Calculated properties

When GaAl3P3Sb (space group Amm2) is calculated with MACE-MPA-0 (machine-learned potential), the bulk modulus is 82 GPa.
We ran GGA-PBEsol on CsTlInNbTe4 (space group I222) and found that its bulk modulus is 17 GPa.